At the DFT-PBEsol level, CoPt5Mn2 [P3m1, #156] (under biaxial strain of +1.5% in the (0001) plane) shows a net magnetic moment μ of 1.22 μB/atom.